With r2SCAN shifted to the HSE06 gap+SOC, we obtain for monoclinic As1 Ba2 Bi1 Zn1 (P2_1/m) a n(0) of 3.36, an ε_inf of 11.3, a refractive index n (λ = 589 nm) of 3.29, a long-wavelength Δn of 0.952, a birefringence (λ = 589 nm) of 0.812 and a direct optical absorption onset E_onset at 1 μm⁻¹ of 0.84 eV.
With r2SCAN+rVV10 shifted to the HSE06 gap, we obtain for triclinic C4H16B5NO11 (P1) a n(0) of 1.49, an ε_inf of 2.23, a refractive index n (λ = 589 nm) of 1.50, a long-wavelength Δn of 0.044, a birefringence (λ = 589 nm) of 0.045 and an Abbe no. of 83.
With r2SCAN shifted to the HSE06 gap, we obtain for orthorhombic Ca1 O3 Zr1 (Cmcm) a n(0) of 1.98, an ε_inf of 3.94, a refractive index n (λ = 589 nm) of 2.02, a long-wavelength Δn of 0.019, a birefringence (λ = 589 nm) of 0.022 and an Abbe no. of 37. In experiments on Ca1 O3 Zr1 (orthorhombic perovskite, Pnma), the refractive index is 2.06 (at 589 nm, greatest principal value).
With r2SCAN+U shifted to the HSE06 gap, we obtain for triclinic K2FeCr2O8·2H2O (P-1) a n(0) of 1.99, an ε_inf of 3.96, a refractive index n (λ = 589 nm) of 1.87, a long-wavelength Δn of 0.225, a birefringence (λ = 589 nm) of 0.513 and a direct optical absorption onset E_onset at 1 μm⁻¹ of 1.87 eV.
Calculations on double perovskite Sr2AlTaO6 (Fm-3m) with r2SCAN shifted to the HSE06 gap yield a n(0) of 1.98, an ε_inf of 3.90, a refractive index n (λ = 589 nm) of 2.01, an Abbe no. of 40, a direct optical absorption onset E_onset at 1 μm⁻¹ of 5.52 eV and a calculated absorption edge offset above Eg of 0.29 eV.
With r2SCAN+rVV10 shifted to the HSE06 gap, we obtain for Rb3NpPu2S6 (C2/m) a n(0) of 2.31, an ε_inf of 5.31, a refractive index n (λ = 589 nm) of 3.00, a long-wavelength Δn of 0.359, a birefringence (λ = 589 nm) of 1.336 and a direct optical absorption onset E_onset at 1 μm⁻¹ of 2.02 eV.
With r2SCAN shifted to the HSE06 gap, we obtain for monoclinic LiCm2RuO6 (P2_1/c) a n(0) of 2.50, an ε_inf of 6.27, a refractive index n (λ = 589 nm) of 2.82, a long-wavelength Δn of 0.097, a birefringence (λ = 589 nm) of 0.176 and a direct optical absorption onset E_onset at 1 μm⁻¹ of 2.43 eV.
With r2SCAN+rVV10 shifted to the HSE06 gap, we obtain for monoclinic Nd2 Rb3 Tb1 Te6 (C2/m) a n(0) of 2.48, an ε_inf of 6.15, a refractive index n (λ = 589 nm) of 2.80, a long-wavelength Δn of 0.167, a birefringence (λ = 589 nm) of 0.313 and a direct optical absorption onset E_onset at 1 μm⁻¹ of 2.70 eV.
With r2SCAN+rVV10 shifted to the HSE06 gap, we obtain for trigonal Br6 Li1 Np1 Rb1 (P-31c) a n(0) of 1.76, an ε_inf of 3.09, a refractive index n (λ = 589 nm) of 1.80, a long-wavelength Δn of 0.018, a birefringence (λ = 589 nm) of 0.023 and an Abbe no. of 23.
Calculations on trigonal Cl6 Mg1 Rb1 Tl1 (P312) with r2SCAN+rVV10 shifted to the HSE06 gap yield a n(0) of 1.73, an ε_inf of 3.01, a refractive index n (λ = 589 nm) of 1.78, a long-wavelength Δn of 0.035, a birefringence (λ = 589 nm) of 0.046 and an Abbe no. of 21.
With r2SCAN+rVV10 shifted to the HSE06 gap, we obtain for orthorhombic Cu1 Rb2 S4 Ta1 (Fddd) a n(0) of 2.12, an ε_inf of 4.47, a refractive index n (λ = 589 nm) of 2.22, a long-wavelength Δn of 0.189, a birefringence (λ = 589 nm) of 0.229 and an Abbe no. of 14.
Calculations on orthorhombic Cd1 Cs2 S4 Zr1 (Fddd) with r2SCAN+rVV10 shifted to the HSE06 gap yield a n(0) of 2.02, an ε_inf of 4.10, a refractive index n (λ = 589 nm) of 2.11, a long-wavelength Δn of 0.096, a birefringence (λ = 589 nm) of 0.110 and an Abbe no. of 17.
Calculations on tetragonal Li1 Mg1 P1 S4 (I-4) with r2SCAN shifted to the HSE06 gap yield a n(0) of 2.03, an ε_inf of 4.12, a refractive index n (λ = 589 nm) of 2.09, a long-wavelength Δn of 0.063, a birefringence (λ = 589 nm) of 0.067 and an Abbe no. of 24.
With r2SCAN+rVV10 shifted to the HSE06 gap, we obtain for Rb2KLuI6 (Fm-3m) a n(0) of 1.83, an ε_inf of 3.34, a refractive index n (λ = 589 nm) of 1.89, an Abbe no. of 20, a direct optical absorption onset E_onset at 1 μm⁻¹ of 4.60 eV and a calculated absorption edge offset above Eg of 0.24 eV.
With r2SCAN+U shifted to the HSE06 gap, we obtain for monoclinic Fe2 Na4 O5 (P2_1/c) a n(0) of 1.79, an ε_inf of 3.20, a refractive index n (λ = 589 nm) of 1.84, a long-wavelength Δn of 0.055, a birefringence (λ = 589 nm) of 0.064 and an Abbe no. of 19.
With r2SCAN shifted to the HSE06 gap+SOC, we obtain for Lu2CI2 (R-3m) a n(0) of 2.79, an ε_inf of 7.81, a refractive index n (λ = 589 nm) of 3.04, a long-wavelength Δn of 0.270, a birefringence (λ = 589 nm) of 0.165 and a direct optical absorption onset E_onset at 1 μm⁻¹ of 1.70 eV.
Calculations on AgInO(SeO4) (C2/c) with r2SCAN shifted to the HSE06 gap yield a n(0) of 1.90, an ε_inf of 3.59, a refractive index n (λ = 589 nm) of 1.95, a long-wavelength Δn of 0.039, a birefringence (λ = 589 nm) of 0.043 and a direct optical absorption onset E_onset at 1 μm⁻¹ of 2.90 eV.
With r2SCAN shifted to the HSE06 gap, we obtain for hexagonal B1 Ba3 O3 P1 (P6_3/mmc) a n(0) of 2.18, an ε_inf of 4.75, a refractive index n (λ = 589 nm) of 2.36, a long-wavelength Δn of 0.019, a birefringence (λ = 589 nm) of 0.024 and a direct optical absorption onset E_onset at 1 μm⁻¹ of 2.64 eV.
With r2SCAN shifted to the HSE06 gap, we obtain for monoclinic Ag1 Cu1 O6 V2 (C2/c) a n(0) of 2.48, an ε_inf of 6.13, a refractive index n (λ = 589 nm) of 3.15, a long-wavelength Δn of 0.414, a birefringence (λ = 589 nm) of 0.913 and a direct optical absorption onset E_onset at 1 μm⁻¹ of 2.05 eV.
Calculations on tetragonal Bi1 Ga1 Ni2 Zr2 (I-42d) with r2SCAN shifted to the HSE06 gap yield a n(0) of 4.60, an ε_inf of 21.1, a refractive index n (λ = 589 nm) of 4.63, a long-wavelength Δn of 0.010, a birefringence (λ = 589 nm) of 0.319 and a direct optical absorption onset E_onset at 1 μm⁻¹ of 0.90 eV.
With r2SCAN shifted to the HSE06 gap, we obtain for Mg10Si3O14(OH)4 (Pnnm) a n(0) of 1.65, an ε_inf of 2.71, a refractive index n (λ = 589 nm) of 1.66, a long-wavelength Δn of 0.007, a birefringence (λ = 589 nm) of 0.007 and an Abbe no. of 80.
With r2SCAN+rVV10 shifted to the HSE06 gap, we obtain for monoclinic C11H15FN2O5 (C2) a n(0) of 1.62, an ε_inf of 2.64, a refractive index n (λ = 589 nm) of 1.65, a long-wavelength Δn of 0.143, a birefringence (λ = 589 nm) of 0.171 and an Abbe no. of 32.
With r2SCAN shifted to the HSE06 gap, we obtain for monoclinic Mg1 Mn1 S4 Sc1 (C2/c) a n(0) of 2.76, an ε_inf of 7.59, a refractive index n (λ = 589 nm) of 2.45, a long-wavelength Δn of 0.195, a birefringence (λ = 589 nm) of 0.690 and a direct optical absorption onset E_onset at 1 μm⁻¹ of 1.32 eV.
Calculations on monoclinic Mn3 O8 Rb1 (C2/m) with r2SCAN+U shifted to the HSE06 gap yield a n(0) of 3.19, an ε_inf of 10.2, a refractive index n (λ = 589 nm) of 2.31, a long-wavelength Δn of 0.892, a birefringence (λ = 589 nm) of 1.524 and a direct optical absorption onset E_onset at 1 μm⁻¹ of 0.96 eV.